{"formula": "tetragonal Ca₃STe₂", "sg": "I4/mmm, no. 139", "xc": "PET-MAD-S 1.6 (machine-learned potential)", "lowest Γ-point phonon frequency excluding acoustic modes (imaginary reported as negative) [cm^-1]": 55.33}
{"formula": "orthorhombic CrB", "case": "+2.4% shear strain between [100] and [010]", "xc": "DFT (r2SCAN)", "near-Fermi-level density of states (DOS, window half-width ≈ 0.2 eV) [states/eV per atom]": 0.605, "mean Fermi velocity ⟨v_F⟩ [10⁵ m/s]": 3.616, "ΔE vs. the undeformed cell [meV atom⁻¹]": 3.551, "shear stress τ [GPa]": 5.741}
{"formula": "NiAs-type BaO", "experiment": "BaO (NaCl type, Fm-3m): smallest direct gap = 3.98 eV (single crystal, 2 K, direct gap at X point)", "xc": "DD-PBE0", "computed direct band gap [eV]": 4.498}
{"formula": "orthorhombic ZnSb₂", "sg": "Pna2₁, no. 33", "xc": "DFT (r2SCAN)", "V/N [Å^3/atom]": 31.2}
{"formula": "cubic LuAl", "sg": "Pm-3m, no. 221", "case": "+0.8% uniaxial strain along [001]", "xc": "optB86b-vdW", "V/N [Å^3/atom]": 21.2}
{"formula": "cubic Mg₄HfSnO₈", "sg": "F-43m, no. 216", "xc": "revTPSS", "remark": "doubtful", "hole conductivity effective mass (directional harmonic mean) [m_0]": 0.983}
{"formula": "monoclinic NaZrAsO₅", "sg": "C2/c, no. 15", "xc": "rev-vdW-DF2", "computed direct band gap [eV]": 3.236}
{"formula": "orthorhombic Ta₂SiGe", "sg": "Amm2, no. 38", "xc": "optB88-vdW", "remark": "doubtful: it relaxed to a cell whose proportions differ from the given one's by over 8%", "near-Fermi-level density of states (DOS, window half-width ≈ 0.2 eV) [states/eV per atom]": 0.727, "mean Fermi velocity ⟨v_F⟩ [10⁵ m/s]": 3.710}
{"formula": "LiCuInAlS4", "sg": "I-4", "xc": "hybrid DFT (HSE06)", "Γ-point frequency of the computational cell's topmost phonon branch [cm^-1]": 427.8}
{"formula": "orthorhombic TiCu₄Al", "sg": "Cmmm, no. 65", "xc": "DFT (r2SCAN)", "near-Fermi-level density of states (DOS, window half-width ≈ 0.2 eV) [states/eV per atom]": 0.289, "Drude ħω_p (rms average over x, y and z) [eV]": 3.698, "ρ × λ (directional average) [10⁻¹⁶ Ω m²]": 18.16}
{"formula": "EuAgBi", "sg": "P63mc", "xc": "hybrid DFT (HSE06)", "total magnetic moment per atom [μ_B/atom]": 2.33}
{"formula": "trigonal HfTiSnO₆", "sg": "P312, no. 149", "case": "at 4.5 GPa", "xc": "DFT (r2SCAN)", "computed band gap [eV]": 2.63}
{"formula": "orthorhombic Ta₂AuGa", "sg": "Cmm2, no. 35", "xc": "hybrid DFT (HSE06)", "computed band gap [eV]": 0.00}
{"formula": "tetragonal YCo₂P₂", "sg": "I4/mmm, no. 139", "xc": "DFT (PBEsol)", "remark": "without LO-TO splitting", "top zone-centre optical mode [cm^-1]": 397}
{"formula": "cubic HfPd₃", "sg": "Pm-3m, no. 221", "xc": "optPBE-vdW", "lowest Γ-point phonon frequency excluding acoustic modes (imaginary reported as negative) [cm^-1]": 103.3}
{"formula": "hexagonal Pt₂B", "sg": "P6₃/mmc, no. 194", "xc": "PET-OMat-S (machine-learned potential)", "remark": "without LO-TO splitting", "top zone-centre optical mode [cm^-1]": 475}